α-cristobalite SiO2(101) with 4.9 single silanols per nm², reaction O-Co(C5H5)* + N2H4 → O-Co(NHNH2)* + CpH (co-reactant's ligand exchange; following O-H* + CoCp2 → O-Co(C5H5)* + CpH; the grafted Co is bonded to one O and one OH of the surface), 1.63 nm² cell by rev-vdW-DF2//r²SCAN+rVV10 (remark: not checked against measurements; its electronic state is in doubt; the reference surface isn't in its lowest form) -> energy of adsorption before reaction, with negative values for bound states -1.63 eV, E(separated products, best site found) − E(separated reactants) 1.38 eV, reaction energy ΔE, separated reactants → adsorbed products (before desorption) -0.96 eV